Computed values

TiVGe [P4/nmm, no. 129] was studied in DFT-r2SCAN (remark: elastically unstable), where its density ρ equals 6.32 g/cm^3.

Within r2SCAN+U, La2CuCoO6 [P21/c, no. 14] is found to have a density ρ of 7.06 g/cm^3.

La2Ir3PdSn4 [P-4m2, no. 115] was studied in DFT-r2SCAN, where its density ρ equals 10.7 g/cm^3.

Within DFT-r2SCAN, Ti6Pt7Ga16 [Fm-3m] is found to have a density ρ of 10 g/cm^3.

Within DFT-r2SCAN, ZnGa8 [I4/mmm, no. 139] is found to have a density ρ of 6.60 g/cm^3.

NaAlTe2 [I4/mcm, no. 140] was studied in r2SCAN+rVV10, where its density ρ equals 4.42 g/cm^3.

Within DFT-r2SCAN, Au5Zn4Sn [P4/mmm, no. 123] is found to have a density ρ of 13.5 g/cm^3.

Ag2HgGeSe3S [Cm, no. 8] was studied in r2SCAN+rVV10, where its density ρ equals 6.30 g/cm^3.

Within r2SCAN+U+rVV10, RbTiBr3 [P-1] is found to have a density ρ of 4.02 g/cm^3.

Within r2SCAN+U, NaFe2O3 [P21/m] is found to have a density ρ of 4.78 g/cm^3.

TaMoS4 [Cmm2] was studied in r2SCAN+rVV10 (remark: elastically unstable), where its density ρ equals 5.90 g/cm^3.

Within DFT-r2SCAN, Hf2VPd9 [P4/mmm, no. 123] is found to have a density ρ of 12.2 g/cm^3.